DFT results

formula & case & functional & lattice parameter a [Å] \\
\hline
ZB ZnO containing scandium dopants on 8.33% of cation sites and compensating cation vacancies at a site fraction of 4.17% & cell and ions relaxed to zero stress, single Zn42Sc4O48 SQS cell & LDA & 4.492 \\